{"formula": "substitutional Mo on the Al site at the Σ3 (112)[1-10] symmetric tilt grain boundary of CsCl-type RhAl", "case": "Al-site substitution at the loosest site, GB area per solute 0.87 nm²", "xc": "DFT (r2SCAN)", "remark": "not checked against measurements", "solute segregation energy, referenced to a substitutional site in bulk RhAl (negative values favour segregation) [eV]": -0.56}
{"formula": "Al substitution for Rh at the coincidence-lattice interface between RhAl(110) and O-terminated α-quartz SiO2(0001)", "case": "1 antisite/1.25 nm², 10:6 surface-cell match, twist angle 0°, strain in SiO2 of 0.9% and -1.1%", "xc": "DFT (PBEsol)", "remark": "not checked against measurements; an idealized interface, with no sites tried inside the SiO2; the partner has distorted", "segregation energy at the most stable site, relative to a substitutional site in bulk RhAl (negative = favorable segregation) [eV]": -5.56}